surface reaction Al(N(CH₃)₂)3Cl(ads) → Al(N(CH₃)₂)2Cl(ads) + N(CH₃)₂(ads) on aluminum-terminated Al₃Ti(110) by RPBE//rev-vdW-DF2 => transition-state energy relative to the adsorbed reactant 0.44 eV
the reaction HN(CH3)2* → N(CH3)2* + H* on Si-terminated C54-TiSi2(111) by r²SCAN+rVV10//rev-vdW-DF2 (remark: the same calculation in rev-vdW-DF2 missed its lab check) => transition-state energy relative to the adsorbed reactant 0.99 eV, E_TS relative to the gas-phase reactant -0.04 eV
scission of surface-bound Rh(PF₃)₂ into surface-bound Rh(PF₃) and PF₃ on Rh(111) by r²SCAN+rVV10//rev-vdW-DF2 (remark: the same calculation in rev-vdW-DF2 missed its lab check; an earlier saddle may be higher; the slab's lower magnetic state isn't used; the top lies below the separated reactants or products) => transition-state energy relative to the adsorbed reactant -0.01 eV
decomposition of chemisorbed or physisorbed CH₃N to surface-bound CH₂N and H on Al/Rh-terminated RhAl(110) by rev-vdW-DF2 (remark: this method missed its lab check) => transition-state energy relative to the adsorbed reactant 0.83 eV
the reaction CH2NH2* → CHNH2* + H* on Al/Sc-terminated Al3Sc(111) by r²SCAN+rVV10//rev-vdW-DF2 (remark: the same calculation in rev-vdW-DF2 missed its lab check) => transition-state energy relative to the adsorbed reactant 1.17 eV
reaction HfI* → Hf* + I* on Si-terminated HfSi(210) (axes b < c < a) by rev-vdW-DF2 (remark: this method missed its lab check; the top lies below the separated reactants or products) => transition-state energy relative to the adsorbed reactant 0.85 eV
CHCNH₂* → CCNH₂* + H* on Co(0001) by optB88-vdW//rev-vdW-DF2 (remark: the same calculation in rev-vdW-DF2 missed its lab check) => transition-state energy relative to the adsorbed reactant 0.93 eV, E_TS relative to the gas-phase reactant -2.05 eV
CO* dissociation to C* and O* on Ru(0001) at a precoverage of 9.8 CO nm⁻², supercell area of 1.02 nm² by r²SCAN+rVV10//rev-vdW-DF2 (remark: the same calculation in rev-vdW-DF2 missed its lab check on clean surfaces' barriers) => transition-state energy relative to the adsorbed reactant 2.50 eV, transition-state energy relative to the separately adsorbed products 2.12 eV, E_TS relative to the gas-phase reactant 0.66 eV, transition-state energy relative to that on the clean surface, both referenced to the gas phase 0.81 eV
the reaction CH2NH* → CHNH* + H* on Sc/Si-terminated ScSi(010) (axes c < a < b) by optB88-vdW//rev-vdW-DF2 (remark: the same calculation in rev-vdW-DF2 missed its lab check) => transition-state energy relative to the adsorbed reactant 0.72 eV, E_TS relative to the gas-phase reactant -1.08 eV
the reaction SiCl2I2* → SiCl2I* + I* on Ni-terminated δ-Ni2Si(100) (axes b < a < c) by RPBE//rev-vdW-DF2 (remark: the barrier may be too low, as DFT didn't follow the whole path) => transition-state energy relative to the adsorbed reactant 0.38 eV, E_TS relative to the gas-phase reactant -0.13 eV
the reaction MoH2* → MoH* + H* on Mo(111) by RPBE//rev-vdW-DF2 => transition-state energy relative to the adsorbed reactant 0.32 eV
splitting of AlH(CH₃)Br* into AlHBr* and CH₃* on the Al₃Ta(110) surface with aluminum as the outermost layer by r²SCAN+rVV10//rev-vdW-DF2 (remark: the same calculation in rev-vdW-DF2 missed its lab check; the top lies below the separated reactants or products) => transition-state energy relative to the adsorbed reactant 0.56 eV, E_TS relative to the gas-phase reactant -1.70 eV
CO₂* → CO* + O* on the Si-terminated Mo₅Si₃(110) surface by RPBE//rev-vdW-DF2 (remark: the reactant is unbound in this method, so this means little) => transition-state energy relative to the adsorbed reactant 0.41 eV
the reaction CCO* → CO* + C* on Pt(111) by rev-vdW-DF2 (remark: this method missed its lab check) => transition-state energy relative to the adsorbed reactant 0.84 eV
the reaction Ti(NH3)(Cp)* → Ti(Cp)* + NH3* on N/Ti-terminated TiN(100) by optB88-vdW//rev-vdW-DF2 (remark: the same calculation in rev-vdW-DF2 missed its lab check; the saddle has no imaginary mode on a rigid slab) => transition-state energy relative to the adsorbed reactant 0.46 eV
splitting of SiHOCH₃* into CH₃O* and SiH* on the TaSi₂(10-12) surface with silicon as the outermost layer by RPBE//rev-vdW-DF2 (remark: the surface itself rearranges) => transition-state energy relative to the adsorbed reactant 0.24 eV
the reaction Cu(C2H5)* → Cu* + C2H5* on Al-terminated θ-CuAl2(001) by rev-vdW-DF2 (remark: this method missed its lab check) => transition-state energy relative to the adsorbed reactant 0.36 eV
CCHCH(O)CHC* → CCHCHCHC* + O* on Ir(111) by r²SCAN+rVV10//rev-vdW-DF2 (remark: the same calculation in rev-vdW-DF2 missed its lab check) => transition-state energy relative to the adsorbed reactant 0.68 eV
splitting of surface-bound Mo(OH)Cl₄ into surface-bound MoOCl₄ and one hydrogen adatom on the (001) face of beta-Mo₂N terminated by molybdenum and nitrogen by rev-vdW-DF2 (remark: this method missed its lab check) => transition-state energy relative to the adsorbed reactant 1.11 eV
reaction SiH₂F₂* → SiHF₂* + H* on Ru/Si-terminated CsCl-type RuSi(110) by rev-vdW-DF2 (remark: this method missed its lab check; it probably has a faster way to split) => transition-state energy relative to the adsorbed reactant 0.36 eV, E_TS relative to the gas-phase reactant -1.25 eV
the reaction chain-C6* → CCCC* + C2* on Si-terminated IrSi(011) (axes b < a < c), chain-C6: a chain of bare carbon atoms by optB88-vdW//rev-vdW-DF2 (remark: the same calculation in rev-vdW-DF2 missed its lab check) => transition-state energy relative to the adsorbed reactant 1.88 eV
the reaction C2H2* → 2 CH* on Cu(111) by r²SCAN+rVV10//rev-vdW-DF2 (remark: the same calculation in rev-vdW-DF2 missed its lab check; the saddle has no imaginary mode on a rigid slab) => transition-state energy relative to the adsorbed reactant 2.15 eV, E_TS relative to the gas-phase reactant 0.24 eV
reaction cyclo[C(CH₂CH₃)(SiI₃)CHCHCHCH]* → cyclo[C(CH₂CH₃)(SiI₂)CHCHCHCH]* + I* on Si-terminated CoSi₂(111) by r²SCAN+rVV10//rev-vdW-DF2 (remark: the same calculation in rev-vdW-DF2 missed its lab check) => transition-state energy relative to the adsorbed reactant 0.37 eV, E_TS relative to the gas-phase reactant -0.46 eV
reaction Mo((CH3)3CN)(N(CH3)2)* → Mo((CH3)3CN)* + N(CH3)2* on Si-terminated tetragonal MoSi2(112) by RPBE//rev-vdW-DF2 (remark: only an estimate, as no saddle converged) => transition-state energy relative to the adsorbed reactant 0.75 eV